First-principles data

ωB97M(2)//PBE0-D3(BJ) gives the gas-phase reaction CH3CH2NHCH3 → CH3NH2 + C2H4 (remark: the same calculation in ωB97M-V missed its lab check on main-group barriers) an activation enthalpy at 298 K (one step) of 276.5 kJ/mol.

HSE gives the Ge_{Ga} defect in zinc-blende GaP (with the pure elements as reservoirs) (remark: a lower state may be missing; not checked against measurements) a formation energy with Fermi level in mid gap of 1.28 eV, a most stable charge with Fermi level in mid gap of 1 e, a formation energy with Fermi level at valence band top (charge +1) of 0.15 eV, a formation energy with Fermi level at valence band top (charge 0) of 2.15 eV and a formation energy with Fermi level at valence band top (charge -1) of 4.36 eV.

r²SCAN gives a Ga atom (bonded to 5 O at 1.87 to 2.10 Å) in amorphous InGaZnO4 quenched at 270 K/ps (defect-free, quenched sample 7) (remark: such values missed their lab check; a learned potential made the glass) a quadrupole coupling C_Q of ⁷¹Ga of -12.7 MHz and a field-gradient asymmetry η of 0.14.

r2SCAN-D4//ωB97X-D3(BJ) gives the gas-phase dissociative electron attachment e⁻ + SnCl(NH2)2 → SnCl(NH2)⁻ + NH2 (remark: not checked against measurements) a thermochemical threshold energy at 0 K of 0.32 eV.

r2SCAN+rVV10//rev-vdW-DF2 gives the surface reaction Ru(CH3C(O)CHC(CH2)O)_ads → Ru_ads + CH3C(O)CHC(CH2)O_ads on Ru(10-15) (remark: this method puts whole depositions too far uphill) a reaction energy (each species adsorbed separately) of 0.30 eV.

r²SCAN predicts that the W_{Rh} defect in RhSi (Pnma) has a relaxation volume (192-site supercell) of 3.6 Å³, a distance from the defect atom to the nearest Si atom of 2.48 Å, a displacement of the W defect atom from the center of its site of 0.08 Å and a Bader charge of the W defect atom of 0.36 e.

rev-vdW-DF2 predicts that adsorbed layer of C atoms on Rh(211) (1.07 nm² cell) (remark: the surface itself rearranges; at best metastable in rev-vdW-DF2) has a work function (15.9 per nm²) of 5.63 eV and a mean Bader charge per adsorbate (15.9 per nm²) of -0.42 e.

r2SCAN+rVV10 predicts that the reaction [C2H5O]* + MoCl5 → Cl* + [C2H5O]MoCl4 at a full inhibitor layer of ethanol (bound by EtOH → C2H5O* + ½ H2; 6.7 per nm²) on clean W(110) surface (1.48 nm² cell) (remark: not checked against measurements; a lower path may exist; from a constrained structure, not a true saddle; the adsorbed precursor is ionized, so this holds only at about one per cell) has an activation barrier (from the adsorbed state) of 1.25 eV.

transition-state theory on r2SCAN-D4//PBE0-D3(BJ) predicts that the gas-phase reaction TiCpH(OMe)2 → TiCp(OMe) + MeOH (remark: not checked against measurements; the saddle lies below the separated products; the products need a change of spin) has a log10 of the high-pressure rate constant in s⁻¹ (200 °C) of -11.2, a log10 of the high-pressure rate constant in s⁻¹ (300 °C) of -6.8 and a log10 of the high-pressure rate constant in s⁻¹ (400 °C) of -3.7.

r2SCAN ΔSCF on r2SCAN+rVV10 geometries predicts that a surface Ni atom (bonded to 5 Si, and to Cl and Ti of the adsorbate; 0.3 Å above the adsorbate-free surface's top heavy atom) beside reacted TiCl4 (split into Cl3Ti (on Ni and Si) and Cl (on Si)) on bare NiSi(010), in the setting Pnma, whose b is the shortest axis (coverage 0.89 per nm²) (remark: its lab check passed, but had no case like this; the thin slab distorts; the surface is metastable, as it has a lower form; its calibration, in a metal, may not carry over; other products may be lower) has a core-level Ni 2p3/2 binding energy (from the Fermi level, calibrated to one measured line) of 852.77 eV.

r2SCAN with half a core hole predicts that an O atom (of a hydroxyl; neighbours Ga at 1.96 Å (which has 4 O), Ga at 2.15 Å (6 O), Ga at 2.25 Å (5 O); H at 0.979 Å; 0.98 Å from the defect) at interstitial H (charge +1; as a hydroxyl; nearest metals Ga at 2.5 Å, Ga at 2.7 Å, Ga at 2.8 Å, Ga at 2.8 Å and Ga at 2.8 Å) in amorphous Ga2O3 (1 eV broadening, energy scale calibrated to ZnO's measured peak) (remark: not checked against measurements; a learned potential made the glass) has a peak cross-section of the O K-edge absorption (1st of 5 peaks) of 1.18 Mb, a peak cross-section of the O K-edge absorption (2nd of 5 peaks) of 1.31 Mb, a peak cross-section of the O K-edge absorption (3rd of 5 peaks) of 1.19 Mb, a peak cross-section of the O K-edge absorption (4th of 5 peaks) of 1.17 Mb and a peak cross-section of the O K-edge absorption (5th of 5 peaks) of 0.56 Mb.

r2SCAN on r2SCAN+rVV10 geometries gives polar orthorhombic Pca2₁ HfO2 with Al on an Hf site paired with a vacant O site at the 180° domain wall on (010) (with the tetragonal pattern reversed and the polar layers in register, which is locally Pbca, charge +1, defect at (0, 0, 0) and (0.25, -0.25, -0.25) of the non-polar parent's cell, 3-fold O site, one defect per 53 Å² of wall) (remark: not checked against measurements; uncorrected for its images' field, which can attract the wall) a binding energy to the wall (positive if they attract) of -0.023 eV and a size of its energy difference between the two domains of 0.343 eV.